Calculated properties

formula	theory	remark	result
amorphous Si94Sr6 oxynitride with 39% N	r2SCAN with HSE06's shift	a learned potential made the glass	calculated Tauc gap 5.090 eV; refractive index at 633 nm 1.702
amorphous Si61Al15Mg13Ca11 oxynitride with 45% N	r2SCAN+rVV10	a learned potential made the glass	harmonic heat capacity (100 K) 0.234 J/(g K); harmonic heat capacity (150 K) 0.393 J/(g K); harmonic heat capacity (200 K) 0.530 J/(g K); harmonic heat capacity (250 K) 0.644 J/(g K); harmonic heat capacity (300 K) 0.738 J/(g K); harmonic heat capacity (400 K) 0.875 J/(g K)
non-crystalline Al29.9Si8.4O61.7	r2SCAN+rVV10	a learned potential made the glass	harmonic heat capacity (100 K) 0.226 J/(g K); harmonic heat capacity (150 K) 0.396 J/(g K); harmonic heat capacity (200 K) 0.547 J/(g K); harmonic heat capacity (250 K) 0.672 J/(g K); harmonic heat capacity (300 K) 0.773 J/(g K); harmonic heat capacity (400 K) 0.915 J/(g K)
non-crystalline Sn16.2In14.3Ga6.2O63.2	r2SCAN+rVV10	a learned potential made the glass	harmonic heat capacity (500 K) 0.446 J/(g K); harmonic heat capacity (600 K) 0.460 J/(g K)